DFT results

With HSE06+D3, we obtain for a sheet of In$_{4}$SSe$_{3}$ (space group Pm, no. 6) (N = 2 layers) a calculated band-gap energy of 1.94 eV. With LDA, we obtain for AuBaMgZn (11$\bar{2}$0) (space group R3m, no. 160) (9.4 Å thick) (remark: doubtful: it includes the strain energy of another functional's geometry) a surface energy of 0.78 J m⁻². With HSE06, we obtain for Sb substituting for Si in TiRuSi (space group Pnma) (12.5% Sb) a density of electronic states g(E) within roughly 0.4 eV on either side of the Fermi level of 0.276 states/eV per atom. With HISS, we obtain for Au$_{2}$InNi (100) (space group I4/mmm, no. 139) (8.1 Å thick) (remark: doubtful) a density of electronic states g(E) within roughly 0.2 eV on either side of the Fermi level of 0.361 states/eV per atom. With rVV10, we obtain for oxygen incorporated on the fluorine sublattice (site 3 of 3) in F$_{8}$Ge$_{2}$Zr (space group C2/m, no. 12) (substitution level 1/32) a calculated max. energy gap near E$_{F}$ of 2.845 eV and a calculated energy separation between the highest filled and lowest empty states of 0.683 eV. With HISS, we obtain for In$_{7}$Mg$_{2}$ (space group P$\bar{3}$1m, no. 162) a calculated band-gap energy of 0.00 eV. With GGA-PBEsol, we obtain for tantalum incorporated on the yttrium sublattice in Ge$_{3}$InPd$_{4}$Y$_{2}$ (space group C222, no. 21) (substitution level 1/6) a ΔE$_{sub}$ of 2.95 eV. With GGA-PBEsol, we obtain for Nb2WCN2 (space group P-6m2) a volume of 10.6 A^3/atom. Calculations on GeHfTa (001) (space group I4/mmm, no. 139) (14.6 Å thick) with r2SCAN+D3(BJ)-ATM yield an electron work function of 3.17 eV. With r2SCAN+D3(BJ)-ATM, we obtain for CN$_{3}$Nb$_{2}$Ta$_{6}$ (space group P2/m, no. 10) a density of electronic states g(E) within roughly 0.4 eV on either side of the Fermi level of 0.397 states/eV per atom. Calculations on a neutral missing magnesium atom in Ga$_{2}$Mg (space group Fd$\bar{3}$m, no. 227) (supercell size: 48 atoms, chemical potential limit: Ga-rich) with PET-OMat-S (machine-learned potential) yield a defect formation enthalpy ΔH$_{f}$ of 0.53 eV. With PET-OMat-S (machine-learned potential), we obtain for Ag$_{3}$S$_{3}$Te (space group P2$_{1}$/m, no. 11) (remark: without LO-TO splitting) an ω$_{max}$(Γ) of 349 1/cm. With GGA-PBEsol, we obtain for diiron silicide (101) (space group P4/mmm, no. 123) (10.5 Å thick) a density of electronic states g(E) within roughly 0.2 eV on either side of the Fermi level of 0.767 states/eV per atom, a spin polarization P close to the Fermi level of -0.73 % and a largest local magnetic moment (spin contribution) of 2.628 μB. With PET-OMat-S (machine-learned potential), we obtain for Ag$_{2}$In$_{2}$SSe$_{3}$ (space group C2, no. 5) a θ$_{D}$ from elastic constants of 184.1 K. Calculations on Au$_{2}$Ir$_{2}$Mg$_{8}$Rh$_{3}$Ru (space group Pm, no. 6) with optB88-vdW yield a density of electronic states g(E) within roughly 0.4 eV on either side of the Fermi level of 0.550 states/eV per atom. Calculations on a neutral missing tin atom in AlNiSn (space group F$\bar{4}$3m, no. 216) (24-atom cell, chemical potentials of the pure elements) with r²SCAN yield a defect formation enthalpy ΔH$_{f}$ of 2.87 eV.